DFT results

corundum (Al2O3), La(Al), charge 0, atom: O with 4 Al at 1.88 to 2.09 Å and 1 La at 2.85 Å, 2.9 Å from the defect
functional: r²SCAN ΔSCF
remark: such values missed their lab check
core-level O 1s binding-energy shift (relative to the perfect crystal): 0.10 eV
initial-state part of the O 1s shift (relative to the perfect crystal): 0.33 eV
final-state (screening) part of the O 1s shift (relative to the perfect crystal): -0.23 eV

hydroxylated α-cristobalite SiO2(101) (single silanols, 4.9 OH/nm²), O atom (in C6H17HfN2O2; bonded to H, O and Hf; donating an H bond to O) of the adsorbed product of the step O-Hf(NEtMe)3* + H2O2 → O-Hf(NEtMe)2(OOH)* + HNEtMe (earlier: Hf(NEtMe)4 binds at O-H and loses NEtMe as HNEtMe), coverage 0.61 per nm²
functional: r²SCAN ΔSCF on r²SCAN+rVV10 geometries
remark: not checked against measurements; the product may have lower forms; less sure, as electrons probably drifted into a level that the hole pulls down
core-level O 1s binding-energy shift (relative to O bonded to H and O in gaseous H2O2): -1.90 eV
final-state (screening) part of the O 1s shift (relative to O bonded to H and O in gaseous H2O2): -2.40 eV

SiO2 on GaN(1-100), O atom (bonded to 2 Si at 1.60 to 1.61 Å with an angle of 140°; 5.9 Å into the amorphous SiO2 from the interface) in a stack
functional: PBEsol ΔSCF on HSE06 geometries
remark: atoms' shifts narrowly missed their lab check; one small model of the interface
core-level O 1s binding-energy shift (relative to the mean line inside the amorphous SiO2): 0.02 eV
initial-state part of the O 1s shift (relative to the mean line inside the amorphous SiO2): -0.01 eV
final-state (screening) part of the O 1s shift (relative to the mean line inside the amorphous SiO2): 0.03 eV

amorphous ternary oxide containing gallium and zinc in a mole ratio of 1 to 1, O atom (neighbours Ga at 1.90 Å (which has 3 O), Ga at 1.90 Å (5 O), Ga at 1.91 Å (4 O); H at 2.21 Å; 1.67 Å from the defect) at an O vacancy holding one H (charge -1; as H on metal; the missing O was bonded to 3 Ga; nearest metals Ga at 1.8 Å, Ga at 1.9 Å, Ga at 2.3 Å, Zn at 3.1 Å and Zn at 3.2 Å)
functional: LAK ΔSCF on r²SCAN geometries
remark: not checked against measurements; a learned potential made the glass; metals trap two of the electrons, and in HSE06 such forms are almost never as stable as charge +1; without the cell's charged background, about 0.2 eV higher per unit of positive charge
core-level O 1s binding-energy shift (relative to its element's mean in the defect-free film): -0.18 eV

bare (0001)-oriented ruthenium surface, O atom (bonded to H and C) of intact adsorbed EtCOOH, coverage 0.99 per nm²
functional: RPBE ΔSCF on r²SCAN+rVV10 geometries
remark: not checked against measurements
core-level O 1s binding-energy shift (relative to O bonded to H and C in gaseous EtCOOH, after adding the adsorbate-free surface's work function): -1.90 eV

amorphous In-Zn oxide (In:Zn = 1:1), O atom (of a hydroxyl; neighbours Zn at 1.96 Å (which has 5 O), Zn at 2.05 Å (4 O), In at 2.25 Å (5 O); H at 0.976 Å; 0.98 Å from the defect) at interstitial H (charge +1; as a hydroxyl; nearest metals Zn at 2.3 Å, Zn at 2.5 Å, In at 2.7 Å, Zn at 2.7 Å and In at 2.9 Å)
functional: r²SCAN ΔSCF
remark: a learned potential made the glass; includes a lasting rearrangement of the glass; without the cell's charged background, about 0.2 eV higher per unit of positive charge
core-level O 1s binding-energy shift (relative to its element's mean in the defect-free film): 2.05 eV

amorphous In-Ga-Zn oxide (In:Ga:Zn = 4:1:1), O atom (of a hydroxyl; neighbours In at 2.18 Å (which has 6 O), In at 2.18 Å (6 O), In at 2.27 Å (6 O); H at 0.980 Å; 0.98 Å from the defect) at interstitial H (charge -1; as a hydroxyl; nearest metals Zn at 2.3 Å, In at 2.5 Å, In at 2.6 Å, In at 2.6 Å and In at 2.8 Å)
functional: HSE06 ΔSCF on r²SCAN geometries
remark: a learned potential made the glass; it may ionize in a larger cell; metals trap two of the electrons, and in HSE06 such forms are almost never as stable as charge +1; without the cell's charged background, about 0.2 eV higher per unit of positive charge
core-level O 1s binding-energy shift (relative to its element's mean in the defect-free film): 1.49 eV

amorphous HfO2 on an amorphous Al2O3 substrate, O atom (bonded to 3 Hf at 2.05 to 2.14 Å; 3.8 Å from the defect's centre; 4.1 Å into the amorphous HfO2 from the interface) at interstitial H (charge -1; 4.2 Å into the amorphous HfO2 from the interface) in a stack
functional: HSE06 ΔSCF
remark: atoms' shifts narrowly missed their lab check; one small model of the interface; includes a wider rearrangement of the stack
core-level O 1s binding-energy shift (relative to the mean line inside the amorphous HfO2 without the defect): -0.46 eV

amorphous 5:1:6 indium-gallium-zinc oxide, O atom (neighbours Zn at 2.06 Å (which has 4 O), In at 2.09 Å (4 O), In at 2.12 Å (5 O); 2.04 Å from the defect) at an O vacancy (charge +2; the missing O was bonded to 4 In; nearest metals In at 1.8 Å, In at 2.2 Å, In at 2.2 Å, In at 2.8 Å and In at 3.6 Å)
functional: HSE06 ΔSCF on r²SCAN geometries
remark: not checked against measurements; a learned potential made the glass; includes a lasting rearrangement of the glass; without the cell's charged background, about 0.2 eV higher per unit of positive charge
core-level O 1s binding-energy shift (relative to its element's mean in the defect-free film): 0.26 eV

amorphous 1:3:6 indium-gallium-zinc oxide, O atom (neighbours Ga at 1.80 Å (which has 3 O), Ga at 1.85 Å (3 O), Zn at 2.03 Å (4 O); 2.58 Å from the defect) at an O vacancy holding one H (charge -1; as H on metal; the missing O was bonded to 1 Ga and 3 Zn; nearest metals Ga at 1.8 Å, Zn at 1.9 Å, Zn at 2.2 Å, Zn at 2.6 Å and Zn at 3.3 Å)
functional: HSE06 ΔSCF on r²SCAN geometries
remark: not checked against measurements; a learned potential made the glass; metals trap two of the electrons, and in HSE06 such forms are almost never as stable as charge +1; without the cell's charged background, about 0.2 eV higher per unit of positive charge
core-level O 1s binding-energy shift (relative to its element's mean in the defect-free film): 0.20 eV

bare (100)-oriented copper surface, O atom (in ClMoO2; bonded to Mo, and to 2 Cu of the surface) of reacted MoO2Cl2 (split into ClMoO2 (on Cu) and Cl (on Cu)), coverage 0.99 per nm²
functional: RPBE ΔSCF on r²SCAN+rVV10 geometries
remark: not checked against measurements; other products may be lower
core-level O 1s binding-energy shift (relative to O bonded to Mo in gaseous MoO2Cl2, after adding the adsorbate-free surface's work function): -3.49 eV

Si(100)-(2×1), with one OH and one H on each dimer, and every OH on the same side of the row, O atom (in a molecule with no bond to the surface; bonded to H and C; accepting an H bond from O, donating an H bond to O) of intact adsorbed EtOH, coverage 0.85 per nm²
functional: r²SCAN ΔSCF on r²SCAN+rVV10 geometries
remark: not checked against measurements
core-level O 1s binding-energy shift (relative to O bonded to H and C in gaseous EtOH): -1.63 eV
initial-state part of the O 1s shift (relative to O bonded to H and C in gaseous EtOH): 0.25 eV
final-state (screening) part of the O 1s shift (relative to O bonded to H and C in gaseous EtOH): -1.88 eV